Computed values

When the reaction SiH2Cl* → SiH2* + Cl* (decomposition of an adsorbed fragment; the group's Cl moves to a surface Si atom that is three or more bonds from its site, and its Si atom bonds to a surface Si atom that is two bonds from its site) at the two atoms of one dimer (Si-SiH2Cl and Si-Cl) on otherwise clean Si(001)-2×1 with one P atom at the nearest like top-layer site not bonded to the site (2.36 nm² cell) is calculated with r²SCAN+rVV10 (remark: a state with two lone dangling bonds may have a lower, spin-polarized form; its electronic state is in doubt), the d(Cl-Si) of the new bond, product is 2.08 Å and the Si–Si distance for the bond formed in the reaction, in the product is 2.41 Å.

When the gas-phase reaction InH2(NHMe) → InH + MeNH2 is calculated with transition-state theory on CCSD(T)//PBE0-D3(BJ) (remark: not checked against measurements), the log10 of the first-order rate coefficient at the high-pressure limit, in s⁻¹, at 200 °C is -8.1, the log10 of the first-order rate coefficient at the high-pressure limit, in s⁻¹, at 300 °C is -4.3 and the log10 of the first-order rate coefficient at the high-pressure limit, in s⁻¹, at 400 °C is -1.7.